Formula & Symmetry & Functional & Result \\
\hline
Ba₂MnSi₂O₇Cl & P4bm, tetragonal & r2SCAN+U & field gradient Vzz (Ba) -9.28 ×10²¹ V/m²; field gradient's asymmetry (Ba) 0.57; quadrupole coupling size (Ba) 52.9 MHz; highest NQR line (Ba) 27.8 MHz; field gradient Vzz (Mn) 2.86 ×10²¹ V/m²; field gradient's asymmetry (Mn) 0.00 \\
Na4Ni7(PO4)6 & Cm & r2SCAN+U & mean Bader basin volume (Na) 9.5 Å³; mean Bader basin volume (Ni) 8.9 Å³; mean Bader basin volume (P) 2.8 Å³; mean Bader basin volume (O) 14.2 Å³ \\
La2Cu3AgAs4 & P-4m2 & DFT-r2SCAN & volume 19.3 Å³ per atom \\
Cs2Te & Pnma & r2SCAN+rVV10 & electrons per atom (filled shells, Cs 5p) 6.0; band centre from the valence band top (filled shells, Cs 5p) -8.80 eV; electrons per atom (filled shells, Te 5s) 1.8; band centre from the valence band top (filled shells, Te 5s) -8.94 eV; electrons per atom (filled shells, Te 5p) 5.4; band centre from the valence band top (filled shells, Te 5p) -0.45 eV \\
zirconium niobium carbide ZrNb₅C₅ & C2/m, monoclinic & DFT-r2SCAN & permittivity at 633 nm (ε1) 5.4; permittivity at 633 nm (ε2) 22 \\
Co2VGe & P63/mmc & DFT-r2SCAN & electrons per atom (filled shells, Co 3d) 7.9; band centre from the Fermi level (filled shells, Co 3d) -2.35 eV; electrons per atom (filled shells, V 3d) 3.9; band centre from the Fermi level (filled shells, V 3d) -2.11 eV; electrons per atom (filled shells, Ge 4s) 1.4; band centre from the Fermi level (filled shells, Ge 4s) -9.97 eV \\
Cs2NaTlBi2 & Ibam & r2SCAN+rVV10 shifted to the HSE06 gap & calculated onset above band gap 0.33 eV; onset of direct absorption at 10 per μm 1.22 eV; direct absorption at 589 nm 33 per μm; efficiency of an ideal solar cell 0.5 μm thick by direct absorption 10.2 % \\
sodium praseodymium terbium telluride Na₃Pr₂TbTe₆ & C2/m, monoclinic & r2SCAN+rVV10 & electrons per atom (filled shells, Pr 5d) 1.9; electrons per atom (filled shells, Tb 5d) 1.9; electrons per atom (filled shells, Te 5s) 1.7; band centre from the valence band top (filled shells, Te 5s) -10.11 eV; electrons per atom (filled shells, Te 5p) 4.8; band centre from the valence band top (filled shells, Te 5p) -1.67 eV \\
Cs₄CaGe₃Br₁₂ & Im3̄m, cubic & DFT-HSE06 & calculated band gap 2.13 eV \\
YIn(PO₄)₂ & I4̄m2, tetragonal & DFT-r2SCAN & mean Bader basin volume (Y) 11.4 Å³; mean Bader basin volume (In) 11.0 Å³; mean Bader basin volume (P) 2.8 Å³; mean Bader basin volume (O) 13.8 Å³ \\
potassium sodium thallium fluoride KNa₂Tl₃F₆ & C2/m, monoclinic & r2SCAN shifted to the HSE06 gap & refractive index at long wavelengths 1.84; electronic permittivity 3.37; refractive index at 589 nm 1.90; birefringence at long wavelengths 0.133; birefringence at 589 nm 0.180; Abbe number 16 \\
potassium cerium cadmium selenide KCeCdSe₃ & Cmcm, orthorhombic & r2SCAN+rVV10 & magnetic moment 0.00 μB per atom \\
LaInAl intermetallic & Immm, orthorhombic & DFT-r2SCAN & electrons per atom (filled shells, In 5p) 2.3; band centre from the Fermi level (filled shells, In 5p) -2.00 eV; electrons per atom (filled shells, Al 3p) 2.2; band centre from the Fermi level (filled shells, Al 3p) -2.07 eV \\
AgSc5Se8 & F-43m & r2SCAN+rVV10 & mean Bader basin volume (Ag) 23.1 Å³; mean Bader basin volume (Sc) 11.2 Å³; mean Bader basin volume (Se) 33.9 Å³ \\
lithium yttrium vanadium oxide Li₄Y₃VO₈ & C2, monoclinic & r2SCAN+U & field gradient Vzz (V) 7.51 ×10²¹ V/m²; field gradient's asymmetry (V) 0.60; quadrupole coupling size (V) 9.45 MHz; highest NQR line (V) 1.95 MHz \\
MgPd6Bi & P4/mmm & DFT-r2SCAN & states at the Fermi level per eV per atom of its element (Pd 4d) 0.50; states at the Fermi level per eV per atom of its element (Bi 6s) 0.016; states at the Fermi level per eV per atom of its element (Bi 6p) 0.26 \\